Simulation summary

Ga8InZn6 [R-3, no. 148] was studied in HSE06 (remark: doubtful: it includes the strain energy of another functional's geometry), where its energy of formation equals 0.08 eV/atom.

Within r²SCAN+rVV10, Cd3Zn5S2Se4Te2 [Cm, no. 8] (remark: doubtful: it includes the strain energy of another functional's geometry) is found to have an energy of formation of -0.70 eV/atom.

Within PBEsol, Mg2BaGe2 [I4/mmm, no. 139] is found to have an energy of formation of -0.50 eV/atom.

Within MACE-MPA-0 (machine-learned potential), Fe5Ti4Zr [P4/mmm, no. 123] is found to have an energy of formation of -0.34 eV/atom.

Within HSE06, Zn2Hg2CdSe5 [I-4m2, no. 119] is found to have an energy of formation of -0.61 eV/atom.

Cu2Co5 [C2/m, no. 12] was studied in HSE06 (remark: doubtful), where its energy of formation equals -0.07 eV/atom.

Within r2SCAN, GaPdLa2 [P4/mmm, no. 123] is found to have an energy of formation of -0.69 eV/atom.

Pd4Sr2As3 [I-4m2, no. 119] was studied in PBEsol, where its energy of formation equals -0.82 eV/atom.

Within PBEsol, Tl4SSe [C2/m, no. 12] is found to have an energy of formation of -0.30 eV/atom.

Within r2SCAN, Co2CuSrF8 [Cmmm, no. 65] (remark: doubtful: it includes the strain energy of another functional's geometry) is found to have an energy of formation of -2.57 eV/atom.

Ni2Se3 [R-3] was studied in r2SCAN (remark: doubtful: it includes the strain energy of another functional's geometry), where its energy of formation equals -0.31 eV/atom.

Sn2TeSe6 [C2/m, no. 12] was studied in vdW-DF-C09, where its energy of formation equals -0.27 eV/atom.